Computed values

## tetragonal Be4BN (I41/amd, no. 141)
r2SCAN results
crystallographic density Dx: 2.36 g/cm³
E_coh per atom: 4.70 eV per atom

## tetragonal LiAl2TaN4 (I-4, no. 82)
r2SCAN results
crystallographic density Dx: 5.41 g/cm³
energy relative to competing phases: 122 meV per atom
E_coh per atom: 5.82 eV per atom